Calculated properties

hafnon (HfSiO4), (v_O–Y_Hf) defect complex, charge 0, spin 1/2, about Cs symmetry, nucleus: Hf with 7 O at 2.06 to 2.24 Å, 3.14 Å from the atom with the most spin / DD-PBE0 on HSE06 geometries (remark: this charge is never the stable one; the isotropic part lacks core polarization) / ¹⁷⁷Hf isotropic hyperfine parameter a_iso: -5.27 MHz / ¹⁷⁷Hf anisotropic hyperfine parameter b (A∥ = a + 2b): 1.94 MHz
o-HfO2 (#29), (H_i–N_O) defect complex, charge -1, spin 1/2, on the O site with 3 Hf at a mean 2.10 Å, about C1 symmetry, nucleus: Hf with 7 O at 2.06 to 2.22 Å, 3.54 Å from the atom with the most spin / PBEsol on HSE06 geometries (remark: hardly checked against measurements for such a metal; this charge is never the stable one; the electron may be partly the host's own; the orbital term is left out, and may be large; the isotropic part lacks core polarization) / ¹⁷⁷Hf isotropic hyperfine parameter a_iso: 30.1 MHz / ¹⁷⁷Hf anisotropic hyperfine parameter b (A∥ = a + 2b): -1.19 MHz
Hf1 O4 Zr1 (#7), point defect W_Hf, polar orthorhombic phase, Hf and Zr in alternate (001) planes, charge -2, spin 1, about C1 symmetry, nucleus: Hf with 7 O at 2.06 to 2.24 Å, 3.29 Å from the atom with the most spin / r²SCAN on HSE06 geometries (remark: hardly checked against measurements for such a metal; this charge is never the stable one; the isotropic part lacks core polarization) / ¹⁷⁷Hf isotropic hyperfine parameter a_iso: 1.92 MHz / ¹⁷⁷Hf anisotropic hyperfine parameter b (A∥ = a + 2b): 0.37 MHz